Computed values

Within vdW-DF3-opt2, Pb substituting for Mo in Mo2C (P-31m) (1 in 18) (remark: doubtful: it includes the strain energy of another functional's geometry) is found to have a substitution energy E_sub of 4.30 eV.
Within HSE12, a (001)-oriented surface of potassium thallium bromide K₂TlBr₃ (Immm, #71) (13.9 Å thick film) is found to have an electron affinity of 1.16 eV.
Within r2SCAN, the barium molybdenum telluride BaMo₆Te₈ (R-3, #148) (remark: doubtful: the average over energy may be far from the value at the Fermi level itself, and can even change the other way) is found to have a density of states within about 0.4 eV of the Fermi energy of 0.322 states/eV per atom.
Tantalum substituting for zirconium in L12 zirconium trialuminide (Pm-3m, #221) (substituted fraction x = 1/8) was studied in r²SCAN+SOC, where its density of states within about 0.4 eV of the Fermi energy equals 0.425 states/eV per atom.
Within HISS+SOC, the (010) surface of Rb4Au2O (C2/m) (4.3 Å film) is found to have a VBM depth below vacuum of 3.07 eV.
the silver zinc bromide Ag₂ZnBr₄ (P-42m, #111) was studied in HSE06, where its directionally averaged hole effective mass (harmonic mean) equals 1.055 mₑ.
A neutral nickel vacancy in C1b NiMnSb (24 atoms per supercell, pure elements as reference) was studied in PET-OMat-S (machine-learned potential), where its defect formation enthalpy ΔH_f equals 1.25 eV.
A (010)-oriented surface of ordered GeS₀.₅Te₀.₅ (P2₁/m, #11) (4.0 Å thick film) was studied in PBEsol, where its electron affinity equals 4.15 eV.
MoW₈Ir₃Pt₃Al₉ (P1, #1) was studied in PET-OMAD-S (machine-learned potential), where its G_H equals 84.34 GPa, its modulus of elasticity (Hill average) equals 224.8 GPa, its frequency of the highest optical mode at Γ in the computed cell equals 496.0 cm-1, its ΔH_mix relative to Mo₃IrPtAl₃ (P3) and W₃IrPtAl₃ (P3) equals -0.502 meV per atom, its ν_H equals 0.332 and its polycrystalline P-wave velocity equals 4.932 km s⁻¹.
Experimentally, LaAlO3 (perovskite, R-3c) has a density of 6.532 g/cm³ (from unit-cell volume). Within r2SCAN, lanthanum aluminate (LaAlO₃) (Imma, #74) is found to have a lattice parameter a of 5.355 Å, a length of lattice vector b of 7.565 Å, a c-axis lattice parameter of 5.370 Å, a crystal density of 6.530 g/cm3, an average nearest-neighbor distance of 2.020 Å and an average bond length from La to its 12 closest atoms of 2.682 Å.
Within r2SCAN, zinc substituting for platinum in fluorite-type platinum dialuminide (25% Zn doping) is found to have a density of states within about 0.4 eV of the Fermi energy of 0.341 states/eV per atom.
A neutral platinum vacancy (site 2 of 4) in intermetallic Ti₂Pt₉In (P4/mmm, #123) (24 atoms/cell) was studied in PBEsol, where its density of states within about 0.4 eV of the Fermi energy equals 0.405 states/eV per atom.
Chromium substituting for platinum in ZrPtSe₂Te₂ (P-3m1, #164) (substituted fraction x = 1/4) was studied in PBEsol+DMFT, where its max. long-lived d moment (PM state) equals 3.224 μ_B and its largest instantaneous d-shell moment m_inst equals 3.455 μ_B.
Within PBEsol, the lithium manganese copper oxide Li₁₄MnCuO₉ (P3, #143) is found to have a density of states within about 0.4 eV of the Fermi energy of 0.399 states/eV per atom, a spin polarization near the Fermi level of 55.01 %, a maximum local spin moment of 3.269 μ_B and a ΔH_mix relative to Li₁₄Mn₂O₉ (P-3) and Li₁₄Cu₂O₉ (P-3) of -15.01 meV per atom.
intermetallic MnFe₆Pt₃Ni₄ (P4mm, #99) was studied in PET-OMat-S (machine-learned potential), where its G_H equals 88.78 GPa, its modulus of elasticity (Hill average) equals 227.8 GPa, its elastic constant C11 equals 322.6 GPa, its elastic constant C12 equals 46.16 GPa, its elastic constant C13 equals 144.7 GPa and its elastic constant C33 equals 261.0 GPa.
A (10-10)-oriented surface of titanium manganese oxide TiMn₂O₆ (P-31m, #162) (4.1 Å thick film) was studied in PBEsol+DMFT (remark: not the ground state), where its max. long-lived d moment (PM state) equals 2.876 μ_B and its largest instantaneous d-shell moment m_inst equals 3.090 μ_B.